{"formula": "amorphous SiO2 terminated with free OH groups at 1.4 per nm²", "case": "etch step (*O)3Si(OH) + HF(g) + HF(g) → (*O)3SiF + HF(g) + H2O(g) (HF replacing OH, with a second HF as the proton's relay), at the Si that starts bonded to O at 1.62, O at 1.63, O at 1.65 and O at 1.66 Å, whose 1.62 Å bond breaks, 1.45 nm² cell", "xc": "RPBE//r²SCAN+rVV10", "remark": "r2SCAN+rVV10 missed its lab check on barriers; a higher saddle may lie on the way; one patch of a glass that a learned potential made; one site of one small amorphous model; the surface is metastable, as it has a lower form", "activation barrier relative to the adsorbed reactants [eV]": 0.85, "TS energy relative to isolated reactants [eV]": 0.20, "ΔE‡_rev (adsorbed products → TS) [eV]": 0.68, "effective activation energy E_a,eff (largest rise from any state to any subsequent state, desorption included) [eV]": 0.99}
{"formula": "stepped Si(001)-(2×1) with rebonded SB steps, H-terminated except at the reaction site", "case": "reaction SiH2I2(g) → SiH2I* + I* (dissociative adsorption) at two neighbouring rebonded atoms at a step's foot (bare Si and bare Si), 4.73 nm² cell", "xc": "r²SCAN+rVV10", "remark": "this method missed its lab check on barriers", "activation barrier relative to the adsorbed state [eV]": 0.11, "E_TS relative to separated reactants [eV]": -0.49, "backward reaction barrier [eV]": 2.35}